DFT results

Formula; Space group; Method; Formation energy per atom [eV per atom]
NbNi6Al; Fm-3m; r2SCAN; -0.33
Rb4SiO4; I-4; r2SCAN; -2.09
CuGeP2; I-42d; r2SCAN; -0.08
LaIrAl; P4/nmm; r2SCAN; -0.86